DFT results

Crystal & Space group & Method & ε_s & experiment \\
\hline
Bi2ScAlO6 & R3, no. 146 & r2SCAN meta-GGA & 41.3 & - \\
LiCaSb & Pnma, no. 62 & r2SCAN+rVV10 & 16.4 & - \\
wulfenite (PbMoO4) & I4_1/a, no. 88 & r2SCAN+rVV10 & 24.0 & static permittivity 34 (along a, 297.5 K) \\
NaBiCl4 & P-1 & r2SCAN+rVV10 & 17.8 & - \\